According to PET-OMat-S (machine-learned potential), 312 MAX phase Ti3C2Ge has a formation enthalpy of -0.89 eV atom⁻¹.